First-principles data

compound, theory, remark, result
rhombohedral MgPdF₆(01-12) on a hexagonal AlN(11-20) substrate, r²SCAN+rVV10, -, ideal work of separation (W_sep) 2.05 J m-2; minimum interfacial distance 1.72 Å; interface dipole (ID) 2.25 eV
Mo0.25W0.75Se2 on PtSeS, HSE06 with r²SCAN's spin-orbit shift, -, calculated bandgap of PtSeS 2.11 eV; calculated bandgap of Mo₀.₂₅W₀.₇₅Se₂ 1.74 eV
"interface of GaAs with Al₀.₈₇₅Ga₀.₁₂₅As₀.₈₁₂₅Sb₀.₁₈₇₅, pseudomorphic on GaAs(001)", HSE06+SOC, -, conduction band offset (Al₀.₈₇₅Ga₀.₁₂₅As₀.₈₁₂₅Sb₀.₁₈₇₅ relative to GaAs) 0.0547 eV; valence band offset (GaAs relative to Al₀.₈₇₅Ga₀.₁₂₅As₀.₈₁₂₅Sb₀.₁₈₇₅) 0.152 eV; calculated bandgap of GaAs 1.30 eV; calculated bandgap of Al₀.₈₇₅Ga₀.₁₂₅As₀.₈₁₂₅Sb₀.₁₈₇₅ 1.51 eV
TiAl on InGaP₂(110), r²SCAN with HSE06 band edges, this method failed a lab check: a barrier's change between two contacts on one III–V crystal; this method failed a lab check: a barrier's change between two nitrides or other such compounds on Si or Ge, n-SBH 0.497 eV; p-SBH 1.24 eV